Simulation summary

sphalerite-type Al$_{0.75}$Sc$_{0.25}$N with La occupying 12.5% of the cation sublattice, stress-free, one quasi-random Al30Sc12La6N48 cell; DFT (PBEsol) (remark: the same calculation in HSE06 missed its lab check); calculated band gap (counting any defect levels): 2.14 eV
TiO$_{2}$ in the rutile structure with Al on 2 of the Ti sites and 1 O site left vacant in 16 formula units, lowest arrangement found, (001) film at +1% biaxial strain, space group Cm; HSE06 on r²SCAN+rVV10 geometries (remark: not checked against measurements; the rutile cell can't hold a distortion that may lower it); calculated band gap: 3.50 eV